{"formula": "MoTiSiGe3", "sg": "#5", "case": "-2.25% (010) biaxial strain, out-of-plane dimension fixed", "xc": "r²SCAN", "lowest optical phonon at the zone centre (negative if imaginary) [cm⁻¹]": 134.8}
{"formula": "ordered Ge0.5Si0.5C", "sg": "#187", "xc": "GFN1-xTB (tight binding)", "remark": "doubtful: it relaxed to a cell whose proportions differ from the given one's by over 8%", "volume [Å³/atom]": 18.3}